DFT results

Crystal	System	Functional	Remark	Result
formation of [NbO(O2)(OH)(H2O)3] and H2O from [NbO(OH)3(H2O)2] and H2O2 in aqueous solution	ligand, in any protonation state: peroxide	ωB97M-V/SMD//B3LYP-D4 with no outer waters	not checked against measurements, and ωB97M-V/SMD's mean absolute error on binding constants is 8.1 log units	decimal logarithm of the equilibrium constant K at 25 °C 2.8; standard Gibbs energy of reaction (ΔrG°) at 25 °C -16.1 kJ mol⁻¹
conversion of [TiF5(OH)]²⁻ and HF to [TiF6]²⁻ and H2O in the aqueous phase	-	ωB97M-V/SMD//B3LYP-D4 with 12 explicit outer waters	not checked against measurements, and ωB97M-V/SMD's mean absolute error on binding constants is 1.8 log units	decimal logarithm of the equilibrium constant K at 25 °C 6.2; standard Gibbs energy of reaction (ΔrG°) at 25 °C -35.4 kJ mol⁻¹
the aqueous equilibrium [WO2(O2)(OH)]⁻ + H2O2 ⇌ [WO(O2)2(OH)(H2O)]⁻	ligand, in any protonation state: peroxide	PBE0-D3(BJ)/SMD//B3LYP-D4 with 12 explicit outer waters	not checked against measurements, and ωB97M-V/SMD's mean absolute error on binding constants is 1.8 log units	decimal logarithm of the equilibrium constant K at 25 °C 4.9
aqueous equilibrium [Ge(OH)5]⁻ + C6H6O2 ⇌ [Ge(C6H4O2)(OH)3]⁻ + 2 H2O	ligand, in any protonation state: catecholate	PBE0-D3(BJ)/SMD//B3LYP-D4 with 12 explicit outer waters	not checked against measurements, and ωB97M-V/SMD's mean absolute error on binding constants is 1.8 log units	decimal logarithm of the equilibrium constant K at 25 °C 7.6
aqueous equilibrium [WO3(OH)]⁻ + C2H2O4 ⇌ [WO2(C2O4)(OH)(H2O)]⁻	ligand, in any protonation state: oxalate	r2SCAN-D4/SMD//B3LYP-D4 with 12 explicit outer waters	not checked against measurements, and ωB97M-V/SMD's mean absolute error on binding constants is 1.8 log units; a structure keeps a stray imaginary mode	decimal logarithm of the equilibrium constant K at 25 °C 10.2
Zr(OH)4(H2O)2(aq) + H⁺ + C2F3O2⁻ = Zr(C2F3O2)(OH)3(H2O)2(aq) + H2O	ligand, in any protonation state: trifluoroacetate	PBE0-D3(BJ)/SMD//B3LYP-D4 with no outer waters and a literature proton hydration energy	not checked against measurements, and ωB97M-V/SMD's mean absolute error on binding constants is 8.1 log units	decimal logarithm of the equilibrium constant K at 25 °C 8.6
conversion of [WO4]²⁻ and C6H8O7 to [WO2(C6H5O7)(OH)]²⁻ and H2O in the aqueous phase	ligand, in any protonation state: citrate	ωB97M-V/SMD//B3LYP-D4 with no outer waters	not checked against measurements, and ωB97M-V/SMD's mean absolute error on binding constants is 8.1 log units	decimal logarithm of the equilibrium constant K at 25 °C 18.0; standard Gibbs energy of reaction (ΔrG°) at 25 °C -102.7 kJ mol⁻¹
reaction of aqueous MoO2(OH)2(H2O) with H3PO4 to form MoO2(H2PO4)(OH)(H2O)2	ligand, in any protonation state: phosphate	PBE0-D3(BJ)/SMD//B3LYP-D4 with no outer waters	not checked against measurements, and ωB97M-V/SMD's mean absolute error on binding constants is 8.1 log units	decimal logarithm of the equilibrium constant K at 25 °C 0.7
formation of [PtCl3(OH)(H2O)2] and H2O from [PtCl2(OH)2(H2O)2], Cl⁻ and H⁺ in aqueous solution	-	r2SCAN-D4/SMD//B3LYP-D4 with no outer waters and a literature proton hydration energy	not checked against measurements, and ωB97M-V/SMD's mean absolute error on binding constants is 8.1 log units	decimal logarithm of the equilibrium constant K at 25 °C 11.2
ligand-exchange equilibrium [Zr(OH)2(H2O)6]²⁺ + C5H8O2 ⇌ [Zr(C5H7O2)(OH)(H2O)4]²⁺ + 3 H2O in water	ligand, in any protonation state: acetylacetonate	PBE0-D3(BJ)/SMD//B3LYP-D4 with no outer waters	not checked against measurements, and ωB97M-V/SMD's mean absolute error on binding constants is 8.1 log units	decimal logarithm of the equilibrium constant K at 25 °C 11.6
formation of [WO2Cl2(H2O)2] and H2O from [WO2Cl(OH)(H2O)2], Cl⁻ and H⁺ in aqueous solution	-	ωB97M-V/SMD//B3LYP-D4 with 12 explicit outer waters	not checked against measurements, and ωB97M-V/SMD's mean absolute error on binding constants is 1.8 log units	decimal logarithm of the equilibrium constant K at 25 °C -7.4; standard Gibbs energy of reaction (ΔrG°) at 25 °C 42.3 kJ mol⁻¹
aqueous equilibrium [WO3(OH)]⁻ + C6H6O2 ⇌ [WO2(C6H4O2)(OH)(H2O)]⁻	ligand, in any protonation state: catecholate	ωB97M-V/SMD//B3LYP-D4 with no outer waters	not checked against measurements, and ωB97M-V/SMD's mean absolute error on binding constants is 8.1 log units	decimal logarithm of the equilibrium constant K at 25 °C 4.0; standard Gibbs energy of reaction (ΔrG°) at 25 °C -22.8 kJ mol⁻¹
conversion of [MoO4]²⁻ and C3H6O3 to [MoO3(C3H4O3)]²⁻ and H2O in the aqueous phase	ligand, in any protonation state: L-lactate	ωB97M-V/SMD//B3LYP-D4 with 12 explicit outer waters	not checked against measurements, and ωB97M-V/SMD's mean absolute error on binding constants is 1.8 log units	decimal logarithm of the equilibrium constant K at 25 °C 4.4; standard Gibbs energy of reaction (ΔrG°) at 25 °C -25.0 kJ mol⁻¹
formation of [TaCl(OH)4(H2O)] and H2O from [TaO(OH)3(H2O)2], Cl⁻ and H⁺ in aqueous solution	-	r2SCAN-D4/SMD//B3LYP-D4 with no outer waters and a literature proton hydration energy	not checked against measurements, and ωB97M-V/SMD's mean absolute error on binding constants is 8.1 log units	decimal logarithm of the equilibrium constant K at 25 °C 9.4
aqueous-phase ligand substitution ([TaO(OH)4(H2O)]⁻ + Cl⁻ + H⁺ ⇄ [TaOCl(OH)3(H2O)]⁻ + H2O)	-	DLPNO-CCSD(T)/CBS//B3LYP-D4 plus ωB97M-V/SMD solvation with no outer waters and a literature proton hydration energy	not checked against measurements, and ωB97M-V/SMD's mean absolute error on binding constants is 8.1 log units	decimal logarithm of the equilibrium constant K at 25 °C 12.0
the aqueous equilibrium [Mo(OH)4(H2O)2] + Cl⁻ + H⁺ ⇌ [MoCl(OH)3(H2O)2] + H2O	-	PBE0-D3(BJ)/SMD//B3LYP-D4 with 12 explicit outer waters	not checked against measurements, and ωB97M-V/SMD's mean absolute error on binding constants is 1.8 log units	decimal logarithm of the equilibrium constant K at 25 °C 3.3
uptake of one C2H4O3 molecule by [WO2(OH)2(H2O)2](aq) to produce [WO(C2H2O3)(OH)2(H2O)](aq) with loss of 2 H2O	ligand, in any protonation state: glycolate	DLPNO-CCSD(T)/CBS//B3LYP-D4 plus ωB97M-V/SMD solvation with no outer waters	not checked against measurements, and ωB97M-V/SMD's mean absolute error on binding constants is 8.1 log units	decimal logarithm of the equilibrium constant K at 25 °C 2.5
aqueous-phase ligand substitution ([WO2Cl(OH)2(H2O)]⁻ + Cl⁻ + H⁺ ⇄ [WO2Cl2(OH)(H2O)]⁻ + H2O)	-	PBE0-D3(BJ)/SMD//B3LYP-D4 with 12 explicit outer waters	not checked against measurements, and ωB97M-V/SMD's mean absolute error on binding constants is 1.8 log units	decimal logarithm of the equilibrium constant K at 25 °C -4.3
aqueous equilibrium [WO4]²⁻ + C2H4O2 + H2O ⇌ [WO2(C2H3O2)(OH)3]²⁻	ligand, in any protonation state: acetate	PBE0-D3(BJ)/SMD//B3LYP-D4 with 12 explicit outer waters	not checked against measurements, and ωB97M-V/SMD's mean absolute error on binding constants is 1.8 log units	decimal logarithm of the equilibrium constant K at 25 °C -6.1
formation of [MoO2(C2O4)(H2O)2] and H2O from [MoO2(OH)2(H2O)] and C2H2O4 in aqueous solution	ligand, in any protonation state: oxalate	ωB97M-V/SMD//B3LYP-D4 with 12 explicit outer waters plus a DLPNO-CCSD(T) correction found without them	not checked against measurements, and ωB97M-V/SMD's mean absolute error on binding constants is 1.8 log units	decimal logarithm of the equilibrium constant K at 25 °C 7.6
ligand-exchange equilibrium [Hf(OH)2(H2O)6]²⁺ + H3PO4 ⇌ [Hf(HPO4)(H2O)6]²⁺ + 2 H2O in water	ligand, in any protonation state: phosphate	PBE0-D3(BJ)/SMD//B3LYP-D4 with no outer waters	not checked against measurements, and ωB97M-V/SMD's mean absolute error on binding constants is 8.1 log units	decimal logarithm of the equilibrium constant K at 25 °C 8.9
aqueous equilibrium [NbO(OH)4(H2O)]⁻ + H3PO4 ⇌ [NbO(HPO4)(OH)2(H2O)]⁻ + 2 H2O	ligand, in any protonation state: phosphate	DLPNO-CCSD(T)/CBS//B3LYP-D4 plus ωB97M-V/SMD solvation with no outer waters	not checked against measurements, and ωB97M-V/SMD's mean absolute error on binding constants is 8.1 log units	decimal logarithm of the equilibrium constant K at 25 °C 15.7
formation of [Ta(C6H4O2)2(OH)(H2O)2] and H2O from [Ta(C6H4O2)(OH)3(H2O)] and C6H6O2 in aqueous solution	ligand, in any protonation state: catecholate	LC-ωPBE-D3(BJ)/SMD//B3LYP-D4 with no outer waters	not checked against measurements, and ωB97M-V/SMD's mean absolute error on binding constants is 8.1 log units	decimal logarithm of the equilibrium constant K at 25 °C -1.6
uptake of one C7H6O3 molecule by [Ti(OH)4(H2O)2](aq) to produce [Ti(C7H4O3)(OH)2(H2O)2](aq) with loss of 2 H2O	ligand, in any protonation state: salicylate	PBE0-D3(BJ)/SMD//B3LYP-D4 with 12 explicit outer waters	not checked against measurements, and ωB97M-V/SMD's mean absolute error on binding constants is 1.8 log units	decimal logarithm of the equilibrium constant K at 25 °C 10.2
the aqueous equilibrium [HfCl2(OH)2(H2O)2] + Cl⁻ + H⁺ ⇌ [HfCl3(OH)(H2O)2] + H2O	-	ωB97M-V/C-PCM//B3LYP-D4 with no outer waters and a literature proton hydration energy	not checked against measurements, and ωB97M-V/SMD's mean absolute error on binding constants is 8.1 log units	decimal logarithm of the equilibrium constant K at 25 °C 0.1
complexation reaction [MoO4]²⁻ + C2H5NO2 = [MoO3(C2H4NO2)(OH)]²⁻ in water	ligand, in any protonation state: glycinate	DLPNO-CCSD(T)/CBS//B3LYP-D4 plus ωB97M-V/SMD solvation with no outer waters	not checked against measurements, and ωB97M-V/SMD's mean absolute error on binding constants is 8.1 log units	decimal logarithm of the equilibrium constant K at 25 °C -3.4
formation of [Si(C3H3O4)(OH)3] and H2O from [Si(OH)4] and C3H4O4 in aqueous solution	ligand, in any protonation state: malonate	ωB97M-V/C-PCM//B3LYP-D4 with no outer waters	not checked against measurements, and ωB97M-V/SMD's mean absolute error on binding constants is 8.1 log units	decimal logarithm of the equilibrium constant K at 25 °C -4.1
formation of [Si(C4H4O5)(OH)2(H2O)] and H2O from [Si(OH)4] and C4H6O5 in aqueous solution	ligand, in any protonation state: L-malate	r2SCAN-D4/SMD//B3LYP-D4 with no outer waters	not checked against measurements, and ωB97M-V/SMD's mean absolute error on binding constants is 8.1 log units	decimal logarithm of the equilibrium constant K at 25 °C -4.7
[Hf(OH)6]²⁻(aq) + C2H2O4(aq) ⇌ [Hf(C2O4)(OH)4]²⁻(aq) + 2 H2O	ligand, in any protonation state: oxalate	PBE0-D3(BJ)/SMD//B3LYP-D4 with 12 explicit outer waters	not checked against measurements, and ωB97M-V/SMD's mean absolute error on binding constants is 1.8 log units; a structure keeps a stray imaginary mode	decimal logarithm of the equilibrium constant K at 25 °C 16.2
formation of [MoF(OH)3(H2O)2] and H2O from [Mo(OH)4(H2O)2] and HF in aqueous solution	-	PBE0-D3(BJ)/SMD//B3LYP-D4 with 12 explicit outer waters	not checked against measurements, and ωB97M-V/SMD's mean absolute error on binding constants is 1.8 log units	decimal logarithm of the equilibrium constant K at 25 °C 3.3
reaction of aqueous Si(C3H3O4)(OH)3 with C3H4O4 to form Si(C3H2O4)(C3H3O4)(OH)(H2O)2	ligand, in any protonation state: malonate	ωB97M-V/SMD//B3LYP-D4 with no outer waters	not checked against measurements, and ωB97M-V/SMD's mean absolute error on binding constants is 8.1 log units	decimal logarithm of the equilibrium constant K at 25 °C -10.0; standard Gibbs energy of reaction (ΔrG°) at 25 °C 57.0 kJ mol⁻¹
formation of [TaO(NH3)(OH)3(H2O)] and H2O from [TaO(OH)3(H2O)2] and NH3 in aqueous solution	-	ωB97M-V/SMD//B3LYP-D4 with 12 explicit outer waters	not checked against measurements, and ωB97M-V/SMD's mean absolute error on binding constants is 1.8 log units	decimal logarithm of the equilibrium constant K at 25 °C 3.5; standard Gibbs energy of reaction (ΔrG°) at 25 °C -19.9 kJ mol⁻¹